DFT results

Within LAK on r2SCAN geometries, a Zn atom (bonded to 4 O; 2.48 Å from the defect) at interstitial H (charge +1; as a hydroxyl; nearest metals Zn at 2.4 Å, Zn at 2.5 Å, Zn at 2.5 Å, In at 2.7 Å and Ga at 2.9 Å) in InGaZnO$_{4}$ in the amorphous state (remark: such values missed their lab check; a learned potential made the glass) is found to have a ⁶⁷Zn quadrupole coupling constant (C_Q) of -25.8 MHz.